Simulation summary

formula, case, method, remark, "maximum energy along the proposed reaction path, relative to the gas-phase reactant [eV]"
reaction Ru(cymene)(chd)* → Ru(chd)* + cymene* on Ru(10-15) precovered with 11.8 H per nm², "1.69 nm² cell, chd: 1,3-cyclohexadiene, cymene: p-cymene", r2SCAN+rVV10//rev-vdW-DF2, "the same calculation in rev-vdW-DF2 missed its lab check on clean surfaces' barriers; the barrier may be far too high, as the path may not begin at the reactant's lowest pose; the barrier may be far too high, as the top wasn't joined to the reactant; no saddle, as the path falls straight to the products", -3.60